Computed values

Formula; Case; Functional; Remark; Result
reaction Ru(EtCp)(dmpd)* → Ru(dmpd)* + (EtCp)* on Ru(0001) precovered with 3.8 NH per nm²; 1.59 nm² cell, dmpd: 2,4-dimethylpentadienyl; harmonic transition-state theory on r2SCAN+rVV10//rev-vdW-DF2; "the same calculation in rev-vdW-DF2 missed its lab check on clean surfaces' barriers; the saddle is mainly another motion than the bond's breaking; may be too fast, as any rise to the separated fragments isn't counted"; "log10 of the forward rate constant in s⁻¹ (200 °C) 1.2; log10 of the forward rate constant in s⁻¹ (300 °C) 3.3; log10 of the forward rate constant in s⁻¹ (400 °C) 4.8"
the reaction CH2C(CH)CH2* + O* → CH2C(C)CH2* + OH* on Mo(111); -; harmonic transition-state theory on RPBE//rev-vdW-DF2; -; "log10 of the forward rate constant in s⁻¹ (200 °C, per site at unit coverages) 6.0; log10 of the forward rate constant in s⁻¹ (300 °C, per site at unit coverages) 7.2; log10 of the forward rate constant in s⁻¹ (400 °C, per site at unit coverages) 8.1; log10 of the backward rate constant in s⁻¹ (300 °C, per site at unit coverages) 6.9"
the reaction (Cp)* → cyclo[CCHCHCHCH]* + H* on Rh(111); -; harmonic transition-state theory on rev-vdW-DF2; this method missed its lab check on barriers; "log10 of the forward rate constant in s⁻¹ (200 °C) 2.8; log10 of the forward rate constant in s⁻¹ (300 °C) 4.7; log10 of the forward rate constant in s⁻¹ (400 °C) 6.0; log10 of the backward rate constant in s⁻¹ (300 °C, per site at unit coverages) 9.4"